Calculated properties

Ir<sub>6</sub>Ba<sub>4</sub>O<sub>19</sub> (space group I23) by r2SCAN -> V/N 14.5 A^3/atom
Ruddlesden-Popper MnSr<sub>2</sub>O<sub>4</sub> by r²SCAN+U -> magnetization M 0.00 μ_B/atom
BiBa<sub>3</sub>O<sub>6</sub> (space group P2<sub>1</sub>/c) by r2SCAN (remark: the magnetic order is undecided) -> maximum magnetic moment on an individual atom 0.22 μ_B, J<sub>s</sub> 0.06 T, magnitude of the spin polarisation of the Fermi-level density of states 100 %, energy by which FM order is favored over the best competing order 3 meV per magnetic atom
RbAg5Se3 (space group P4/nbm) by r²SCANh -> magnetization M 0.00 μ_B/atom
Bi<sub>2</sub>Ge<sub>3</sub>O<sub>9</sub> (space group P6<sub>3</sub>/m) by r²SCAN with spin-orbit coupling -> proportion of Rashba-type spin texture at the CB edge calculated with r²SCAN 0.00 %, valence-band-edge valley splitting calculated with r²SCAN 0.000 meV
Zr<sub>3</sub>C<sub>2</sub>H (space group P-3m1) by LDA -> V/N 12.4 A^3/atom
TbSeO<sub>3</sub>Cl (space group Pnma) by HSE06 (remark: 4f levels left out) -> calculated E<sub>gap</sub> 5.98 eV
Cu<sub>2</sub>RbSb<sub>2</sub> (space group C2/m) by r²SCAN+rVV10 -> magnetization M 0.00 μ_B/atom
Al<sub>2</sub>NiCo (space group P4/mmm) by r2SCAN -> magnetization M 0.18 μ_B/atom
Sc<sub>2</sub>Ba<sub>3</sub>F<sub>12</sub> (space group P4/mbm) by r²SCAN+rVV10 -> magnetization M 0.00 μ_B/atom
V<sub>4</sub>Sr<sub>4</sub>O<sub>11</sub> (space group Pm) by HSE06 -> formation enthalpy -2.85 eV/atom
tricalcium aluminate (space group R-3) by r²SCAN+rVV10 -> bulk modulus 116 GPa
BaTb2NiO5 (space group Immm) by r²SCAN+U -> bulk modulus 145 GPa
GaMgAgSe<sub>3</sub> (space group C222) by HSE06 -> magnetization M 0.00 μ_B/atom
HgAg<sub>2</sub>SiTe<sub>3</sub>Se (space group Cm), (010) facet by r2SCAN (remark: on (010), C next to Ag, H to Te) -> r²SCAN co-adsorption energy of adjacent CH<sub>4</sub> fragments 1.53 eV
Hf3Zr5N8 (space group R-3m) by r2SCAN -> mass per unit volume 9.63 g/cm3, energy relative to competing phases 41 meV per atom, cohesive energy of the solid 7.29 eV/atom, N(E<sub>F</sub>) 0.30 per eV per atom
Al<sub>2</sub>BeSiN<sub>4</sub> (space group I-42m) by HSE06 -> formation enthalpy -1.36 eV/atom
K$_{5}$BaNbAs$_{4}$ (space group Cc, monoclinic) by r2SCAN -> V/N 34.6 A^3/atom
ScSb<sub>3</sub>Te<sub>6</sub> (space group R-3m), Ge-on-Sb substitution by the study of a defect in HSE06 (with r²SCAN+rVV10's lattice and size correction) -> defect acceptor charge transition level (CTL) relative to E<sub>V</sub> from the HSE06 hybrid functional 0.02 eV, HSE06 depth of the defect's deepest level from the nearer band edge 0.02 eV
ZnInAlS4 (space group I-4) by r²SCAN+rVV10 -> V/N 22.3 A^3/atom
SnZr<sub>3</sub>O<sub>8</sub> (space group P-1), (112) facet by r2SCAN -> specific surface energy 1.28 J m-2
Sr24Sn3CO32 (space group Pm-3m) by r²SCANh -> calculated band gap in the presence of spin-orbit coupling 2.45 eV, mass per unit volume 4.88 g/cm3, energy relative to competing phases 231 meV per atom
In<sub>2</sub>GeSe (space group I-42d) by QSGW with the vertex -> fundamental gap from vertex-corrected quasiparticle self-consistent GW 0.55 eV, minimum direct band gap from QSGW with vertex corrections 0.55 eV
GaCuTeS (space group Cc) by HSE06 -> calculated E<sub>gap</sub> 1.69 eV